DFT results

r2SCAN on r2SCAN+rVV10 geometries run on polar o-phase (Pca21) ZrO₂ (100) film with 6 layers of metal ions and vacuum on both sides, polar axis c, bare 1×2 supercell (51 Å²), 1 Ta_Zr and 1 N_O in the outermost cation layer (remark: the same calculation in r2SCAN+rVV10 missed its lab check; the doped film is only metastable with the dopants in the middle) finished: segregation energy relative to the film midplane, with E_seg < 0 meaning segregation is favourable = -0.544 eV per Ta
LDA on r2SCAN+rVV10 geometries run on a free-standing (001) film of 6 cation layers cut from monoclinic (P21/c) Hf0.5Zr0.5O2, Hf and Zr in alternate planes, 2×1 cell, bare, doped with 1 Ta for Hf and 1 N for O per 53 Å² cell, dopants in the second cation layer at the face with the lower vacuum level before doping (remark: the same calculation in r2SCAN+rVV10 missed its lab check) finished: segregation energy relative to the film midplane, with E_seg < 0 meaning segregation is favourable = -0.068 eV per Ta